First-principles data

Q: What does r²SCAN give for crystalline silicon (Fd-3m) with 3.9×10²⁰ cm⁻³ of beryllium impurities occupying 0.781% of the lattice sites (periodic array of neutral dopants, at the undoped r2SCAN lattice, no spin-orbit coupling) (remark: the same calculation in HSE06 missed its lab check)?
A: The theoretical shift in band-gap energy when the undoped host is given as many holes, balanced by a uniform negative background charge is 0.016 eV, the conductivity effective mass of the undoped host with an equal hole concentration in jellium is 0.366 m_0 and the unscreened free-carrier plasma energy of the dopant-free host under p-type jellium doping to the same carrier concentration is 1.71 eV.

Q: What does r²SCAN give for Nb_Ti-doped cubic SrTiO3 (Pm-3m) at 3.7% Ti-site occupancy (6.2×10^20 cm^-3) (periodic array of neutral dopants, at the undoped r2SCAN lattice, no spin-orbit coupling) (remark: the same calculation in HSE06 missed its lab check; forms that distort the whole host were lower)?
A: The theoretical E_g(charged) − E_g(neutral) for the undoped host with as many extra electrons in jellium is 0.052 eV, the electron optical effective mass (undoped host, same electron concentration, jellium background) is 0.717 m_0 and the unscreened plasma energy E_p of the undoped host with an equal conduction-electron density on a uniform positive background is 1.09 eV.

Task: estimate the r2SCAN on r2SCAN+rVV10 geometries result for N-doped 2H-MoS2 (P63/mmc) with 1.56% of S sites substituted (5.8×10²⁰ cm⁻³) (bulk layered crystal, periodic array of neutral dopants, at the undoped r2SCAN+rVV10 lattice, no spin-orbit coupling) (remark: the same calculation in HSE06 missed its lab check).
Answer: theoretical shift in band-gap energy when the undoped host is given as many holes, balanced by a uniform negative background charge 0.007 eV, conductivity effective mass of the undoped host with an equal hole concentration in jellium 0.848 m_0 and unscreened free-carrier plasma energy of the dopant-free host under p-type jellium doping to the same carrier concentration 0.968 eV

Task: estimate the LAK on r2SCAN geometries result for chlorine-doped TiO2 in the anatase (I41/amd) structure (Cl on 0.781% of O sites, 4.6×10²⁰ Cl atoms per cm³) (periodic array of neutral dopants, at the undoped r2SCAN lattice, site symmetry m, no spin-orbit coupling) (remark: the same calculation in HSE06 missed its lab check; another form is close in energy, and other methods may prefer it).
Answer: theoretical E_g(charged) − E_g(neutral) for the undoped host with as many extra electrons in jellium 0.021 eV, electron optical effective mass (undoped host, same electron concentration, jellium background) 0.802 m_0 and unscreened plasma energy E_p of the undoped host with an equal conduction-electron density on a uniform positive background 0.886 eV

Q: What does LAK on r2SCAN geometries give for phosphorus-doped P6₃mc ZnO with 1.39% substitution on the zinc sublattice (5.9×10²⁰ dopant atoms/cm³) (periodic array of neutral dopants, at the undoped r2SCAN lattice, site symmetry 3m, no spin-orbit coupling) (remark: the same calculation in HSE06 missed its lab check)?
A: The theoretical E_g(charged) − E_g(neutral) for the undoped host with as many extra electrons in jellium is -0.015 eV, the optical bandgap increase of the undoped host with as many excess electrons in a homogeneous neutralizing background is 1.605 eV, the electron optical effective mass (undoped host, same electron concentration, jellium background) is 0.519 m_0 and the unscreened plasma energy E_p of the undoped host with an equal conduction-electron density on a uniform positive background is 2.16 eV.

Q: What does LAK on r2SCAN geometries give for B-substituted R3m InGaZnO4 (Zn-site fraction 6.25%, dopant density 7.7×10²⁰ cm⁻³) (crystal with separate Ga and Zn layers, neutral dopants in a periodic supercell, undoped r2SCAN lattice parameters, Cs site symmetry, without SOC) (remark: the same calculation in HSE06 missed its lab check; another form is close in energy, and other methods may prefer it)?
A: The theoretical E_g(charged) − E_g(neutral) for the undoped host with as many extra electrons in jellium is 0.010 eV, the optical bandgap increase of the undoped host with as many excess electrons in a homogeneous neutralizing background is 0.990 eV, the electron optical effective mass (undoped host, same electron concentration, jellium background) is 0.393 m_0 and the unscreened plasma energy E_p of the undoped host with an equal conduction-electron density on a uniform positive background is 1.64 eV.

Q: What does TASK on r2SCAN geometries give for F-43m AlAs containing 6.8×10²⁰ cm⁻³ of Be_Al defects (3.12% of Al sites) (periodic array of neutral dopants, at the undoped r2SCAN lattice, no spin-orbit coupling) (remark: the same calculation in HSE06 missed its lab check)?
A: The theoretical shift in band-gap energy when the undoped host is given as many holes, balanced by a uniform negative background charge is 0.028 eV, the conductivity effective mass of the undoped host with an equal hole concentration in jellium is 0.557 m_0 and the unscreened free-carrier plasma energy of the dopant-free host under p-type jellium doping to the same carrier concentration is 1.30 eV.